We ran r2SCAN meta-GGA on neutral N in an interstitial position in intermetallic YNi₄In in F4̄3m, No. 216 (24-atom supercell, elemental reference states) and found that its defect formation energy is 0.62 eV.